Within DFT-PBE, CsAuSe (Cmcm) (+2.4% [100] uniaxial strain) (remark: without LO-TO splitting) is found to have an ω_max(Γ) of 222 cm⁻¹. Within PET-OMAD-S (machine-learned potential), W₃MoO₁₂ (P4) (remark: without LO-TO splitting) is found to have an ω_max(Γ) of 1039 cm⁻¹. La₂PbZrO₆ (R32) was studied in MACE-MPA-0 (machine-learned potential) (remark: without LO-TO splitting), where its ω_max(Γ) equals 681 cm⁻¹. Within rev-vdW-DF2, manganese(II) bromide (MnBr₂) (P3̄m1) (with the lattice vectors of CoBr₂) (remark: without LO-TO splitting) is found to have an ω_max(Γ) of 231 cm⁻¹. Within MACE-MPA-0 (machine-learned potential), Cs₂TaNbO₆ (Fm3̄m) (remark: without LO-TO splitting) is found to have an ω_max(Γ) of 735 cm⁻¹. PbSi2C3 (I-4m2) was studied in DFT (LDA) (remark: without LO-TO splitting), where its ω_max(Γ) equals 776 cm⁻¹. Sn₃Ge₅ (P3m1) was studied in DFT-PBE (remark: without LO-TO splitting), where its ω_max(Γ) equals 259 cm⁻¹. CuAu-ordered Ga2PAs (P-4m2) was studied in DFT-PBE (remark: without LO-TO splitting), where its ω_max(Γ) equals 331 cm⁻¹. Within GFN1-xTB (tight binding), NbW₃S₈ (P6̄m2) (remark: without LO-TO splitting) is found to have an ω_max(Γ) of 446 cm⁻¹. Hf₃ZrS₈ (P3̄m1) (with the lattice vectors of Hf₃TiS₈) was studied in rVV10 (remark: without LO-TO splitting), where its ω_max(Γ) equals 347 cm⁻¹. Within DFT-PBE, Ni₃Ag (Fm3̄m) (remark: without LO-TO splitting) is found to have an ω_max(Γ) of 227 cm⁻¹. Within PET-OMat-S (machine-learned potential), Ga₂Cu (P4/mmm) (with the lattice vectors of Al₂Cu) (remark: without LO-TO splitting) is found to have an ω_max(Γ) of 247 cm⁻¹. Within DFT-PBEsol, an atomically thin sheet of SnSSe (remark: without LO-TO splitting) is found to have an ω_max(Γ) of 341 cm⁻¹. YAlN₂ (I4₁/amd) (with the lattice vectors of YScN₂) was studied in PET-OMat-S (machine-learned potential) (remark: without LO-TO splitting), where its ω_max(Γ) equals 480 cm⁻¹. Cd₆S₅Se (P3m1) was studied in DFT-PBEsol (remark: without LO-TO splitting), where its ω_max(Γ) equals 294 cm⁻¹. Within PET-MAD-S 1.6 (machine-learned potential), CdMg₄S₃Se₂ (R3m) (remark: without LO-TO splitting) is found to have an ω_max(Γ) of 397 cm⁻¹.